DFT results

We ran r²SCAN on MoFeNiPt (I-4m2) and found that its spontaneous magnetization is 0.54 T and its spin polarization at the Fermi level is -5 %.
We ran r²SCAN on monoclinic Al3GaLa3 (C2/m, #12) and found that its spontaneous magnetization is 0.069 T and its spin polarization at the Fermi level is 45 %.